Relaxed structures from a DFT study of the reaction InCl(g) → InCl* (adsorption of a growth species) on clean GaAs(001)-β2(2×4)

They can include metastable forms and reference structures, such as a clean host or a free molecule. Learned potentials proposed many of the starting structures, and made any amorphous part.

A slab (As56ClGa44H24In), relaxed in r2SCAN+rVV10 with the first 56 atoms held:
126
Lattice="15.9741 0 0 0 15.9741 0 0 0 25" pbc="T T F"
H 0.833 0 6
H 3.16 0 6
H 7.154 0 6
H 8.82 0 6
H 11.147 0 6
H 15.141 0 6
H 3.16 3.994 6
H 4.827 3.994 6
H 7.154 3.994 6
H 11.147 3.994 6
H 12.814 3.994 6
H 15.141 3.994 6
H 0.833 7.987 6
H 3.16 7.987 6
H 7.154 7.987 6
H 8.82 7.987 6
H 11.147 7.987 6
H 15.141 7.987 6
H 3.16 11.981 6
H 4.827 11.981 6
H 7.154 11.981 6
H 11.147 11.981 6
H 12.814 11.981 6
H 15.141 11.981 6
As 1.997 0 6.994
As 5.99 0 6.994
As 9.984 0 6.994
As 13.977 0 6.994
As 1.997 3.994 6.994
As 5.99 3.994 6.994
As 9.984 3.994 6.994
As 13.977 3.994 6.994
As 1.997 7.987 6.994
As 5.99 7.987 6.994
As 9.984 7.987 6.994
As 13.977 7.987 6.994
As 1.997 11.981 6.994
As 5.99 11.981 6.994
As 9.984 11.981 6.994
As 13.977 11.981 6.994
Ga 1.997 1.997 8.406
Ga 5.99 1.997 8.406
Ga 9.984 1.997 8.406
Ga 13.977 1.997 8.406
Ga 1.997 5.99 8.406
Ga 5.99 5.99 8.406
Ga 9.984 5.99 8.406
Ga 13.977 5.99 8.406
Ga 1.997 9.984 8.406
Ga 5.99 9.984 8.406
Ga 9.984 9.984 8.406
Ga 13.977 9.984 8.406
Ga 1.997 13.977 8.406
Ga 5.99 13.977 8.406
Ga 9.984 13.977 8.406
Ga 13.977 13.977 8.406
As 4.015 2.008 9.808
As 11.974 1.974 9.762
As 0.047 2.073 9.76
As 8.005 2.086 9.806
As 8.002 5.905 9.803
As 4.014 5.978 9.814
As 4.014 9.99 9.812
As 11.972 9.975 9.756
As 0.043 10.065 9.772
As 8.001 10.069 9.798
As 8.006 13.895 9.808
As 4.016 13.965 9.811
As 15.956 5.916 9.898
As 12.05 5.973 9.908
As 15.958 13.944 9.895
As 12.045 13.994 9.897
Ga 8.058 0.005 11.067
Ga 8.025 7.989 11.056
Ga 15.899 8.054 11.127
Ga 4.084 0.001 11.157
Ga 12.327 0.085 11.231
Ga 15.789 0.106 11.169
Ga 4.091 7.984 11.165
Ga 12.229 8.062 11.201
Ga 12.173 3.874 11.317
Ga 4.117 3.989 11.293
Ga 12.16 11.908 11.267
Ga 4.117 11.978 11.29
Ga 15.92 3.895 11.377
Ga 8.063 3.998 11.362
Ga 15.958 11.925 11.352
Ga 8.053 11.974 11.352
As 10.149 0.005 12.419
As 10.077 7.976 12.4
As 1.957 0.012 12.452
As 6.093 -0.002 12.466
As 1.976 7.989 12.49
As 6.091 7.979 12.481
As 14.086 8.789 12.694
As 14.078 0.722 12.82
As 14.035 3.259 12.836
As 2.102 3.982 12.766
As 10.075 3.994 12.775
As 14.03 11.311 12.785
As 2.107 11.978 12.773
As 10.08 11.965 12.776
As 6.073 3.997 12.85
As 6.072 11.969 12.853
Ga 2.693 1.847 13.828
Ga 9.488 1.858 13.81
Ga 2.697 6.113 13.828
Ga 2.701 9.848 13.843
Ga 2.682 14.135 13.809
Ga 9.487 14.121 13.797
Ga 9.581 9.829 13.917
Ga 9.797 6.144 14.006
Ga 6.094 1.795 14.101
Ga 6.135 6.189 14.127
Ga 6.11 9.768 14.122
Ga 6.091 14.174 14.097
In 12.213 8.944 14.755
Cl 11.904 6.288 15.069
As 4.149 1.246 15.612
As 8.042 1.248 15.608
As 4.15 6.72 15.606
As 8.059 6.7 15.618
As 4.148 9.232 15.623
As 8.03 9.212 15.647
As 4.141 14.713 15.601
As 8.042 14.711 15.602

A slab (As56ClGa44H24In), relaxed in r2SCAN+rVV10 with the first 56 atoms held:
126
Lattice="15.9741 0 0 0 15.9741 0 0 0 25" pbc="T T F"
H 0.833 0 6
H 3.16 0 6
H 7.154 0 6
H 8.82 0 6
H 11.147 0 6
H 15.141 0 6
H 3.16 3.994 6
H 4.827 3.994 6
H 7.154 3.994 6
H 11.147 3.994 6
H 12.814 3.994 6
H 15.141 3.994 6
H 0.833 7.987 6
H 3.16 7.987 6
H 7.154 7.987 6
H 8.82 7.987 6
H 11.147 7.987 6
H 15.141 7.987 6
H 3.16 11.981 6
H 4.827 11.981 6
H 7.154 11.981 6
H 11.147 11.981 6
H 12.814 11.981 6
H 15.141 11.981 6
As 1.997 0 6.994
As 5.99 0 6.994
As 9.984 0 6.994
As 13.977 0 6.994
As 1.997 3.994 6.994
As 5.99 3.994 6.994
As 9.984 3.994 6.994
As 13.977 3.994 6.994
As 1.997 7.987 6.994
As 5.99 7.987 6.994
As 9.984 7.987 6.994
As 13.977 7.987 6.994
As 1.997 11.981 6.994
As 5.99 11.981 6.994
As 9.984 11.981 6.994
As 13.977 11.981 6.994
Ga 1.997 1.997 8.406
Ga 5.99 1.997 8.406
Ga 9.984 1.997 8.406
Ga 13.977 1.997 8.406
Ga 1.997 5.99 8.406
Ga 5.99 5.99 8.406
Ga 9.984 5.99 8.406
Ga 13.977 5.99 8.406
Ga 1.997 9.984 8.406
Ga 5.99 9.984 8.406
Ga 9.984 9.984 8.406
Ga 13.977 9.984 8.406
Ga 1.997 13.977 8.406
Ga 5.99 13.977 8.406
Ga 9.984 13.977 8.406
Ga 13.977 13.977 8.406
As 11.97 1.928 9.76
As 4.014 2.007 9.808
As 0.046 2.077 9.762
As 8.004 2.067 9.802
As 8.003 5.91 9.807
As 4.014 5.977 9.81
As 4.015 9.994 9.806
As 11.974 9.95 9.761
As 0.048 10.066 9.758
As 8.007 10.067 9.805
As 8.008 13.914 9.814
As 4.014 13.963 9.808
As 12.045 6.002 9.898
As 15.955 5.972 9.893
As 15.955 13.937 9.896
As 12.048 13.971 9.906
Ga 8.077 0.011 11.111
Ga 8.06 7.988 11.073
Ga 15.794 0.101 11.16
Ga 12.099 3.884 11.219
Ga 4.086 7.987 11.153
Ga 12.325 8.068 11.24
Ga 15.795 8.105 11.173
Ga 4.088 15.969 11.153
Ga 12.284 0.046 11.268
Ga 0.035 3.947 11.326
Ga 4.114 3.991 11.291
Ga 8.011 3.984 11.335
Ga 12.191 11.871 11.281
Ga 4.108 11.978 11.29
Ga 8.052 11.989 11.346
Ga 15.921 11.907 11.355
As 1.956 0.005 12.441
As 10.152 7.999 12.427
As 10.137 0.041 12.475
As 1.96 8.005 12.452
As 6.092 7.98 12.465
As 6.087 15.971 12.469
As 14.038 3.235 12.668
As 10.023 3.956 12.749
As 14.078 0.706 12.818
As 2.109 3.99 12.783
As 14.08 8.716 12.822
As 14.035 11.257 12.818
As 2.094 11.976 12.759
As 6.067 11.977 12.844
As 10.08 11.981 12.78
As 6.057 3.973 12.859
Ga 2.678 1.831 13.83
Ga 9.52 6.123 13.8
Ga 2.684 6.154 13.809
Ga 2.694 9.845 13.824
Ga 9.47 9.843 13.821
Ga 2.667 14.125 13.808
Ga 9.465 14.134 13.818
Ga 6.088 1.768 14.132
Ga 9.748 1.843 14.089
Ga 6.094 6.178 14.095
Ga 6.09 9.775 14.1
Ga 6.075 14.177 14.106
In 12.546 4.554 14.749
Cl 11.678 2.037 15.384
As 4.115 1.242 15.621
As 7.981 1.252 15.648
As 4.146 6.732 15.599
As 8.047 6.706 15.598
As 4.147 9.239 15.614
As 8.031 9.219 15.618
As 4.116 14.707 15.605
As 8.011 14.713 15.624

A slab (As56ClGa44H24In), relaxed in r2SCAN+rVV10 with the first 56 atoms held:
126
Lattice="15.9741 0 0 0 15.9741 0 0 0 25" pbc="T T F"
H 0.833 0 6
H 3.16 0 6
H 7.154 0 6
H 8.82 0 6
H 11.147 0 6
H 15.141 0 6
H 3.16 3.994 6
H 4.827 3.994 6
H 7.154 3.994 6
H 11.147 3.994 6
H 12.814 3.994 6
H 15.141 3.994 6
H 0.833 7.987 6
H 3.16 7.987 6
H 7.154 7.987 6
H 8.82 7.987 6
H 11.147 7.987 6
H 15.141 7.987 6
H 3.16 11.981 6
H 4.827 11.981 6
H 7.154 11.981 6
H 11.147 11.981 6
H 12.814 11.981 6
H 15.141 11.981 6
As 1.997 0 6.994
As 5.99 0 6.994
As 9.984 0 6.994
As 13.977 0 6.994
As 1.997 3.994 6.994
As 5.99 3.994 6.994
As 9.984 3.994 6.994
As 13.977 3.994 6.994
As 1.997 7.987 6.994
As 5.99 7.987 6.994
As 9.984 7.987 6.994
As 13.977 7.987 6.994
As 1.997 11.981 6.994
As 5.99 11.981 6.994
As 9.984 11.981 6.994
As 13.977 11.981 6.994
Ga 1.997 1.997 8.406
Ga 5.99 1.997 8.406
Ga 9.984 1.997 8.406
Ga 13.977 1.997 8.406
Ga 1.997 5.99 8.406
Ga 5.99 5.99 8.406
Ga 9.984 5.99 8.406
Ga 13.977 5.99 8.406
Ga 1.997 9.984 8.406
Ga 5.99 9.984 8.406
Ga 9.984 9.984 8.406
Ga 13.977 9.984 8.406
Ga 1.997 13.977 8.406
Ga 5.99 13.977 8.406
Ga 9.984 13.977 8.406
Ga 13.977 13.977 8.406
As 11.965 9.952 9.749
As 4.015 2.01 9.811
As 11.975 1.963 9.758
As 0.048 2.074 9.761
As 8.006 2.08 9.801
As 8.007 5.921 9.806
As 4.016 5.985 9.818
As 4.014 9.991 9.816
As 0.042 10.062 9.783
As 8.003 10.069 9.799
As 8.005 13.892 9.807
As 4.015 13.963 9.814
As 15.958 5.929 9.901
As 12.046 5.964 9.885
As 15.954 13.944 9.907
As 12.046 13.994 9.893
Ga 8.057 0 11.064
Ga 8.065 8.003 11.08
Ga 4.085 0.001 11.157
Ga 12.329 0.081 11.235
Ga 15.792 0.111 11.178
Ga 4.102 7.989 11.176
Ga 12.231 8.027 11.19
Ga 15.891 8.06 11.156
Ga 12.082 11.9 11.247
Ga 12.196 3.878 11.28
Ga 4.117 3.995 11.294
Ga 8.059 3.998 11.34
Ga 4.123 11.976 11.298
Ga 15.932 3.906 11.37
Ga 0.04 11.922 11.371
Ga 8.049 11.972 11.353
As 10.149 0.02 12.413
As 10.126 8.025 12.425
As 1.96 0.014 12.458
As 6.095 -0.001 12.466
As 1.987 7.999 12.504
As 6.113 7.995 12.481
As 14.046 8.703 12.697
As 13.989 11.238 12.7
As 14.077 0.734 12.824
As 14.037 3.271 12.822
As 2.108 3.989 12.774
As 6.082 3.996 12.847
As 10.09 3.987 12.767
As 2.127 11.972 12.807
As 10.057 11.957 12.766
As 6.078 11.967 12.857
Ga 2.697 1.85 13.832
Ga 9.471 1.856 13.816
Ga 2.71 6.122 13.838
Ga 9.497 6.143 13.791
Ga 2.687 14.144 13.824
Ga 9.506 14.12 13.775
Ga 2.731 9.837 13.878
Ga 6.096 1.793 14.103
Ga 6.131 6.196 14.113
Ga 6.191 9.771 14.139
Ga 9.959 9.819 14.088
Ga 6.099 14.172 14.095
In 12.576 9.909 14.856
As 8.039 1.238 15.616
As 4.155 1.253 15.616
As 4.179 6.72 15.616
As 8.09 6.745 15.62
As 4.211 9.231 15.633
As 8.13 9.256 15.628
As 4.155 14.719 15.608
As 8.059 14.701 15.587
Cl 14.141 9.954 16.627

A slab (As56ClGa44H24In), relaxed in r2SCAN+rVV10 with the first 56 atoms held:
126
Lattice="15.9741 0 0 0 15.9741 0 0 0 25" pbc="T T F"
H 0.833 0 6
H 3.16 0 6
H 7.154 0 6
H 8.82 0 6
H 11.147 0 6
H 15.141 0 6
H 3.16 3.994 6
H 4.827 3.994 6
H 7.154 3.994 6
H 11.147 3.994 6
H 12.814 3.994 6
H 15.141 3.994 6
H 0.833 7.987 6
H 3.16 7.987 6
H 7.154 7.987 6
H 8.82 7.987 6
H 11.147 7.987 6
H 15.141 7.987 6
H 3.16 11.981 6
H 4.827 11.981 6
H 7.154 11.981 6
H 11.147 11.981 6
H 12.814 11.981 6
H 15.141 11.981 6
As 1.997 0 6.994
As 5.99 0 6.994
As 9.984 0 6.994
As 13.977 0 6.994
As 1.997 3.994 6.994
As 5.99 3.994 6.994
As 9.984 3.994 6.994
As 13.977 3.994 6.994
As 1.997 7.987 6.994
As 5.99 7.987 6.994
As 9.984 7.987 6.994
As 13.977 7.987 6.994
As 1.997 11.981 6.994
As 5.99 11.981 6.994
As 9.984 11.981 6.994
As 13.977 11.981 6.994
Ga 1.997 1.997 8.406
Ga 5.99 1.997 8.406
Ga 9.984 1.997 8.406
Ga 13.977 1.997 8.406
Ga 1.997 5.99 8.406
Ga 5.99 5.99 8.406
Ga 9.984 5.99 8.406
Ga 13.977 5.99 8.406
Ga 1.997 9.984 8.406
Ga 5.99 9.984 8.406
Ga 9.984 9.984 8.406
Ga 13.977 9.984 8.406
Ga 1.997 13.977 8.406
Ga 5.99 13.977 8.406
Ga 9.984 13.977 8.406
Ga 13.977 13.977 8.406
As 4.013 2.005 9.808
As 11.972 1.967 9.761
As 0.047 2.077 9.758
As 8.004 2.083 9.809
As 8.001 5.903 9.803
As 4.015 5.979 9.812
As 11.973 9.949 9.759
As 4.014 9.997 9.808
As 0.047 10.065 9.758
As 8.002 10.054 9.806
As 8.004 13.896 9.808
As 4.016 13.967 9.813
As 12.048 5.99 9.91
As 15.956 5.953 9.897
As 15.957 13.941 9.897
As 12.047 13.98 9.904
Ga 8.058 0.003 11.072
Ga 8.07 7.972 11.074
Ga 4.078 0.001 11.161
Ga 12.333 0.076 11.229
Ga 15.783 0.107 11.161
Ga 4.075 7.99 11.155
Ga 12.316 8.067 11.243
Ga 15.771 8.095 11.158
Ga 12.183 3.884 11.29
Ga 15.907 3.921 11.348
Ga 4.096 3.989 11.285
Ga 12.208 11.878 11.263
Ga 15.916 11.911 11.346
Ga 4.1 11.979 11.288
Ga 8.056 11.971 11.343
Ga 8.07 3.999 11.359
As 10.15 -0.001 12.423
As 1.941 8.005 12.442
As 10.136 7.963 12.405
As 1.949 0.014 12.452
As 6.091 7.984 12.464
As 6.089 15.972 12.468
As 14.078 0.735 12.817
As 14.034 3.273 12.819
As 2.083 3.985 12.757
As 6.062 3.977 12.837
As 10.084 3.988 12.772
As 14.074 8.725 12.821
As 14.035 11.263 12.811
As 2.088 11.983 12.761
As 6.068 11.982 12.847
As 10.092 11.975 12.769
Ga 2.681 1.853 13.824
Ga 9.489 1.853 13.81
Ga 2.632 6.14 13.795
Ga 2.667 9.842 13.815
Ga 9.499 9.822 13.775
Ga 2.672 14.132 13.803
Ga 9.471 14.12 13.801
Ga 9.811 6.138 13.984
Ga 6.083 1.787 14.111
Ga 5.984 6.169 14.068
Ga 6.038 9.78 14.093
Ga 6.079 14.181 14.108
Cl 11.615 6.316 15.415
As 7.969 6.708 15.488
As 4.134 1.248 15.614
As 8.039 1.251 15.61
As 4.08 6.721 15.596
As 4.115 9.231 15.612
As 8.039 9.218 15.579
As 4.125 14.715 15.603
As 8.033 14.714 15.611
In 9.991 7.427 17.452

A slab (As56ClGa44H24In), relaxed in r2SCAN+rVV10 with the first 56 atoms held:
126
Lattice="15.9741 0 0 0 15.9741 0 0 0 25" pbc="T T F"
H 0.833 0 6
H 3.16 0 6
H 7.154 0 6
H 8.82 0 6
H 11.147 0 6
H 15.141 0 6
H 3.16 3.994 6
H 4.827 3.994 6
H 7.154 3.994 6
H 11.147 3.994 6
H 12.814 3.994 6
H 15.141 3.994 6
H 0.833 7.987 6
H 3.16 7.987 6
H 7.154 7.987 6
H 8.82 7.987 6
H 11.147 7.987 6
H 15.141 7.987 6
H 3.16 11.981 6
H 4.827 11.981 6
H 7.154 11.981 6
H 11.147 11.981 6
H 12.814 11.981 6
H 15.141 11.981 6
As 1.997 0 6.994
As 5.99 0 6.994
As 9.984 0 6.994
As 13.977 0 6.994
As 1.997 3.994 6.994
As 5.99 3.994 6.994
As 9.984 3.994 6.994
As 13.977 3.994 6.994
As 1.997 7.987 6.994
As 5.99 7.987 6.994
As 9.984 7.987 6.994
As 13.977 7.987 6.994
As 1.997 11.981 6.994
As 5.99 11.981 6.994
As 9.984 11.981 6.994
As 13.977 11.981 6.994
Ga 1.997 1.997 8.406
Ga 5.99 1.997 8.406
Ga 9.984 1.997 8.406
Ga 13.977 1.997 8.406
Ga 1.997 5.99 8.406
Ga 5.99 5.99 8.406
Ga 9.984 5.99 8.406
Ga 13.977 5.99 8.406
Ga 1.997 9.984 8.406
Ga 5.99 9.984 8.406
Ga 9.984 9.984 8.406
Ga 13.977 9.984 8.406
Ga 1.997 13.977 8.406
Ga 5.99 13.977 8.406
Ga 9.984 13.977 8.406
Ga 13.977 13.977 8.406
As 4.015 2.012 9.809
As 11.974 1.96 9.769
As 0.041 2.067 9.766
As 8.006 2.078 9.806
As 8.006 5.91 9.809
As 4.017 5.976 9.807
As 4.015 9.982 9.81
As 11.974 9.965 9.766
As 0.041 10.068 9.767
As 8.005 10.062 9.806
As 8.005 13.896 9.806
As 4.015 13.962 9.81
As 15.96 5.949 9.895
As 12.041 5.996 9.899
As 15.96 13.935 9.884
As 12.04 13.983 9.895
Ga 4.077 0 11.149
Ga 8.049 0 11.074
Ga 8.043 7.987 11.082
Ga 12.322 0.062 11.238
Ga 15.8 0.082 11.164
Ga 4.07 7.974 11.165
Ga 12.295 8.066 11.225
Ga 15.857 8.093 11.171
Ga 12.165 3.895 11.269
Ga 4.1 3.998 11.295
Ga 12.192 11.899 11.278
Ga 4.1 11.97 11.283
Ga 8.043 11.978 11.35
Ga 0.029 3.913 11.356
Ga 8.04 3.993 11.354
Ga 15.938 11.926 11.353
As 1.954 -0.001 12.447
As 10.141 0.004 12.428
As 10.139 7.994 12.44
As 6.083 -0.001 12.466
As 1.978 7.966 12.461
As 6.08 7.98 12.473
As 14.085 0.644 12.822
As 14.044 3.23 12.773
As 2.122 4.001 12.769
As 10.077 3.986 12.785
As 14.071 8.771 12.782
As 14.039 11.356 12.817
As 2.095 11.966 12.764
As 6.057 11.973 12.844
As 10.077 11.973 12.776
As 6.059 4 12.851
In 14.213 6.002 13.605
Ga 9.455 1.844 13.824
Ga 2.658 1.852 13.81
Ga 9.457 6.136 13.817
Ga 2.672 9.821 13.825
Ga 9.452 9.843 13.83
Ga 2.67 14.116 13.801
Ga 9.463 14.12 13.808
Ga 2.352 6.138 14.043
Ga 6.065 1.798 14.099
Ga 6.033 6.197 14.124
Ga 6.059 9.773 14.112
Ga 6.07 14.174 14.097
Cl 0.345 6.069 15.275
As 8.008 1.247 15.619
As 4.117 1.25 15.597
As 4.115 6.712 15.614
As 8.016 6.723 15.612
As 4.119 9.221 15.62
As 8.012 9.235 15.625
As 4.12 14.716 15.595
As 8.017 14.711 15.61

A slab (As56ClGa44H24In), relaxed in r2SCAN+rVV10 with the first 56 atoms held:
126
Lattice="15.9741 0 0 0 15.9741 0 0 0 25" pbc="T T F"
H 0.833 0 6
H 3.16 0 6
H 7.154 0 6
H 8.82 0 6
H 11.147 0 6
H 15.141 0 6
H 3.16 3.994 6
H 4.827 3.994 6
H 7.154 3.994 6
H 11.147 3.994 6
H 12.814 3.994 6
H 15.141 3.994 6
H 0.833 7.987 6
H 3.16 7.987 6
H 7.154 7.987 6
H 8.82 7.987 6
H 11.147 7.987 6
H 15.141 7.987 6
H 3.16 11.981 6
H 4.827 11.981 6
H 7.154 11.981 6
H 11.147 11.981 6
H 12.814 11.981 6
H 15.141 11.981 6
As 1.997 0 6.994
As 5.99 0 6.994
As 9.984 0 6.994
As 13.977 0 6.994
As 1.997 3.994 6.994
As 5.99 3.994 6.994
As 9.984 3.994 6.994
As 13.977 3.994 6.994
As 1.997 7.987 6.994
As 5.99 7.987 6.994
As 9.984 7.987 6.994
As 13.977 7.987 6.994
As 1.997 11.981 6.994
As 5.99 11.981 6.994
As 9.984 11.981 6.994
As 13.977 11.981 6.994
Ga 1.997 1.997 8.406
Ga 5.99 1.997 8.406
Ga 9.984 1.997 8.406
Ga 13.977 1.997 8.406
Ga 1.997 5.99 8.406
Ga 5.99 5.99 8.406
Ga 9.984 5.99 8.406
Ga 13.977 5.99 8.406
Ga 1.997 9.984 8.406
Ga 5.99 9.984 8.406
Ga 9.984 9.984 8.406
Ga 13.977 9.984 8.406
Ga 1.997 13.977 8.406
Ga 5.99 13.977 8.406
Ga 9.984 13.977 8.406
Ga 13.977 13.977 8.406
As 4.015 2.005 9.809
As 11.974 1.97 9.761
As 0.047 2.067 9.761
As 8.006 2.082 9.806
As 8.004 5.915 9.807
As 4.014 5.977 9.81
As 4.013 9.99 9.812
As 11.972 9.994 9.758
As 0.045 10.056 9.766
As 8.003 10.077 9.801
As 8.005 13.89 9.811
As 4.014 13.964 9.81
As 15.957 5.917 9.891
As 12.044 5.978 9.897
As 15.954 13.932 9.901
As 12.049 13.985 9.909
Ga 8.057 0 11.069
Ga 8.024 7.999 11.061
Ga 15.871 8.049 11.126
Ga 12.326 0.082 11.234
Ga 15.788 0.098 11.169
Ga 4.085 7.981 11.161
Ga 12.233 8.07 11.174
Ga 4.082 15.971 11.157
Ga 12.19 3.883 11.289
Ga 4.115 3.989 11.289
Ga 12.155 11.904 11.315
Ga 4.111 11.978 11.291
Ga 15.933 3.899 11.365
Ga 8.058 4 11.353
Ga 15.926 11.902 11.361
Ga 8.06 11.976 11.369
As 10.148 0.021 12.422
As 10.088 8.056 12.41
As 1.954 0.005 12.452
As 1.966 7.986 12.477
As 6.084 7.988 12.479
As 6.092 15.972 12.466
As 14.083 8.74 12.692
As 14.077 0.734 12.821
As 14.039 3.277 12.821
As 2.104 3.979 12.766
As 6.073 3.994 12.849
As 10.09 4.001 12.774
As 14.03 11.278 12.833
As 2.095 11.973 12.764
As 10.068 11.966 12.796
As 6.064 11.969 12.85
Ga 2.691 1.84 13.825
Ga 9.475 1.863 13.82
Ga 2.696 6.118 13.817
Ga 2.683 9.843 13.838
Ga 2.679 14.123 13.807
Ga 9.496 14.127 13.796
Ga 9.587 6.165 13.857
Ga 6.087 1.792 14.102
Ga 6.12 6.192 14.113
Ga 6.093 9.774 14.127
Ga 9.737 9.844 14.066
Ga 6.09 14.171 14.096
In 12.463 7.244 14.514
Cl 11.687 9.68 15.362
As 4.144 1.243 15.613
As 8.031 1.251 15.616
As 4.146 6.723 15.605
As 8.06 6.747 15.625
As 4.124 9.233 15.618
As 7.989 9.256 15.634
As 4.138 14.709 15.598
As 8.043 14.714 15.598
